DFT results

BEEF-vdW on rev-vdW-DF2 geometries predicts that an ordered monolayer of the thiol C6H6S (R-SH → RS* + ½ H2, R = phenyl) on bare Nb(110) (3.72 molecules per nm², 2 per cell) (remark: this kind of calculation missed its lab check; such changes were mostly too negative; a ring has leant over, and binds through its carbons) has a work function difference (coated minus uncoated) of -1.45 eV. BEEF-vdW on rev-vdW-DF2 geometries predicts that an ordered monolayer of the thiol C11H22S (R-SH → RS* + ½ H2, R = undec-10-enyl) on clean TiN(100) (1-molecule cell, 3.74 molecules/nm²) (remark: this kind of calculation missed its lab check; such changes were mostly too negative) has a work function difference (coated minus uncoated) of 1.27 eV. rev-vdW-DF2 gives an ordered monolayer of the carboxylic acid C13H23F3O2 (R-COOH → RCOO* + H*, R = 12,12,12-trifluorododecyl, H* on a surface anion) on bare AlN(10-10) (2.59 molecules per nm², 2 per cell) (remark: this kind of calculation missed its lab check; such changes were mostly too negative) a ΔΦ (vacuum level shift, no band bending) of -1.06 eV. BEEF-vdW on rev-vdW-DF2 geometries gives an ordered monolayer of the phosphonic acid C7H9O3P (R-PO(OH)2 → RPO3H* + ½ H2, R = benzyl) on clean Co(0001) (2-molecule cell, 4.76 molecules/nm²) (remark: this kind of calculation missed its lab check; such changes were mostly too negative) a work function difference (coated minus uncoated) of -1.37 eV. rev-vdW-DF2 predicts that an ordered monolayer of the carboxylic acid C5H10O2 (R-COOH → RCOO* + H*, R = butyl, H* on a surface anion) on clean GaN(10-10) (2-molecule cell, 2.43 molecules/nm²) (remark: this kind of calculation missed its lab check; such changes were mostly too negative) has a ΔΦ (vacuum level shift, no band bending) of -1.37 eV. rev-vdW-DF2 predicts that an ordered monolayer of the amine C10H6F17N (R-NH2 → RNH2*, R = 1H,1H,2H,2H-perfluorodecyl) on uncoated θ-TaN(0001) whose outermost layer is Ta (1-molecule cell, 2.69 molecules/nm²) (remark: this kind of calculation missed its lab check; such changes were mostly too negative) has a work function difference (coated minus uncoated) of -1.26 eV. BEEF-vdW on rev-vdW-DF2 geometries predicts that an ordered monolayer of the thiol C12H10S (R-SH → RS* + ½ H2, R = biphenyl-4-yl) on clean Ta(110) (2-molecule cell, 4.35 molecules/nm²) (remark: this kind of calculation missed its lab check; such changes were mostly too negative) has a work function difference (coated minus uncoated) of -1.87 eV. r2SCAN+rVV10 on rev-vdW-DF2 geometries gives an ordered monolayer of the thiol C18H38S (R-SH → RS* + H*, R = octadecyl, H* on a surface anion) on clean β-Ga2O3(010) slab (3-molecule cell, 4.37 molecules/nm²) (remark: this kind of calculation missed its lab check; such changes were mostly too negative) a ΔΦ (vacuum level shift, no band bending) of -1.58 eV.